Task: estimate the r2SCAN result for Ti2V6C4AsP3 in Cm.
Answer: D(E) averaged from about 0.4 eV below to about 0.4 eV above E_F 0.390 states/eV per atom

Task: estimate the PBEsol result for RbMnC₃N₃ in Fm3̄m.
Answer: D(E) averaged from about 0.4 eV below to about 0.4 eV above E_F 0.233 states/eV per atom, near-E_F spin polarization -90.49 % and maximum spin magnetic moment on a single atom 1.441 μB